(2×1)-reconstructed Si(100) carrying one Cl on every dimer atom, etch step (*Si)2(*SiCl)GeCl + Cl(g) → Ge-Cl-Si, with the radical bridging the two atoms whose bond has parted (Cl• breaking the Ge-Si dimer bond, from the Ge side; Ge in place of the reacting Si atom), 1.18 nm² cell by r2SCAN+rVV10 (remark: not checked against measurements; without the halogen atom's spin-orbit coupling) => adsorption energy before reaction (negative if bound) -0.36 eV